First-principles data

The band of the antisymmetric C-H stretch of CH3 bonded to Si (6 modes per cell) at the reacting site after the step SiMe3(NMe2) → SiMe3* + NMe2* on W(110), with half a layer of O in threefold hollows (2×1) (1.1 nm² cell) was studied in rev-vdW-DF2 (remark: the product may have lower forms), where its mean length of the stretching bonds equals 1.102 Å.
The band of the O-H stretch of weakly hydrogen-bonded OH bonded to Si (the lower in wavenumber of 2 such; one mode per cell) at the reacting site before the step O-SiMe3* + AlMe2(OiPr) → O-AlMe(OiPr)* + SiMe4 (earlier: SiMe3(NMe2) binds at O-H and loses NMe2 as HNMe2) on hydroxylated (101) face of α-cristobalite SiO₂ with 4.9 OH nm⁻² present as single silanols (computational cell 1.6 nm² in area) was studied in r²SCAN+rVV10, where its mean length of the stretching bonds equals 0.968 Å, its Cartesian force constant between the bond's two atoms (along the bond) equals 47.1 eV/Å² and its hydrogen-bond length from H to O equals 2.30 Å.
The band of the symmetric Co-Cl stretch of Cl bonded to three Co (mixed with the motion of the slab's own bonds; one mode per cell) at the reacting site after the step MoO2Cl2 → MoO2Cl* + Cl* on Co(0001) with no preadsorbed species (computational cell 0.8 nm² in area) was studied in PBEsol (remark: the product may have lower forms), where its mean length of the stretching bonds equals 2.285 Å.
Within PBEsol, the band of the O-H stretch of OH bonded to Hf (one mode per cell) at the reacting site before the step O-H* + InMe3 → O-InMe2* + CH4 on hydroxylated monoclinic HfO2(-111), with 2.3 terminal OH and 2.3 bridging OH per nm² (1.3 nm² cell) is found to have a mean length of the stretching bonds of 0.972 Å.
Within rev-vdW-DF2, the band of the As-H stretch of AsH2 bonded to Si (the higher in wavenumber of 2 such; one mode per cell) at the reacting site after the step AsH3(g) → AsH2* + H* (at the two atoms of one dimer (bare Si and bare Sn)) on pristine Si(001)(2×1) (computational cell 2.4 nm² in area) (remark: the product may have lower forms) is found to have a mean length of the stretching bonds of 1.540 Å.
Within PBEsol, the band of the C-O stretch of CO bonded to W (the higher in wavenumber of 2 such; one mode per cell) at the reacting site before the step W(CO)5* → W(CO)4* + CO* (earlier: W(CO)6 dissociates at its bond to CO) on bare Ru(0001) (1.0 nm² cell) is found to have a mean length of the stretching bonds of 1.152 Å.
The band of the symmetric C-H stretch of CH3 bonded to N (2 modes per cell) at the reacting site before the step O-H* + O-SiMe2(NMe2)* → (O)2SiMe2* + HNMe2 (earlier: SiMe2(NMe2)2 binds at O-H and loses NMe2 as HNMe2) on amorphous InGaZnO₄ with a surface OH density of 6.9 nm⁻² (computational cell 1.2 nm² in area) was studied in rev-vdW-DF2 (remark: one small patch, and a learned potential made the glass), where its mean length of the stretching bonds equals 1.107 Å.
The band of the antisymmetric B-H stretch of BH2 bonded to Ge (one mode per cell) at the reacting site after the step BH3(g) → BH2* + H* (at two bonded surface atoms (bare Ge and bare Ge)) on otherwise H-covered Ge(110) (1.4 nm² cell) was studied in r²SCAN+rVV10 (remark: the product may have lower forms), where its mean length of the stretching bonds equals 1.191 Å and its Cartesian force constant between the bond's two atoms (along the bond) equals 22.5 eV/Å².
Within PBEsol, the band of the C-H stretch of CH3 bonded to three Mo (the higher in wavenumber of 2 such; one mode per cell) at the reacting site after the step Pt(MeCp)Me3 → Pt(MeCp)Me2* + Me* on Mo(110) with no preadsorbed species (computational cell 1.1 nm² in area) (remark: other bonds also changed, which the equation doesn't show; the product may have lower forms) is found to have a mean length of the stretching bonds of 1.122 Å.
The band of the C-C stretch of CH2 bonded to two C (mixed with the bend of CH bonded to two C and Ru; one mode per cell) at the reacting site after the step Ru(chd)(CO)3 → Ru(chd)(CO)2* + CO (chd = 1,3-cyclohexadiene) on hydroxylated α-Al2O3(0001), with 15.3 bridging OH per nm² (1.4 nm² cell) was studied in r²SCAN+rVV10 (remark: the product may have lower forms), where its mean length of the stretching bonds equals 1.518 Å, its Cartesian force constant between the bond's two atoms (along the bond) equals 17.8 eV/Å² and its share of the named motion in the band equals 24 %.
Within PBEsol, the band of the antisymmetric N-H stretch of hydrogen-bonded NH2 bonded to Si (one mode per cell) at the reacting site after the step N-H* + N-Hf(NH2)3* → (N)2Hf(NH2)2* + NH3 (earlier: HfCl4 binds at N-H and loses Cl as HCl, then NH3 replaces the grafted group's Cl with NH2, releasing HCl (three times)) on (0001)-oriented β-Si₃N₄ with 6.0 NH₂ and 6.0 NH surface species per nm² (computational cell 1.5 nm² in area) (remark: the product may have lower forms) is found to have a mean length of the stretching bonds of 1.030 Å.